- amorphous InGaZnO4 with a low mass density of 4.75 g cm⁻³, O vacancy holding one H (charge 0; as H on metal; the missing O was bonded to 2 In and 1 Ga; nearest metals Ga at 1.8 Å, In at 2.2 Å, In at 2.4 Å, Ga at 3.3 Å and Zn at 3.3 Å): HSE06 on r²SCAN geometries (remark: not checked against measurements; a learned potential made the glass; it may ionize in a larger cell; this form is never the stable one in HSE06) overall ESR hyperfine broadening from In, Ga and H nuclei (standard deviation σ) 132.7 mT, standard deviation of the full EPR spectrum due to In, Ga and H hyperfine splittings excluding the largest-contributing nucleus 95.4 mT, spin participation ratio (as a fraction of a cell of about 170 atoms) 0.039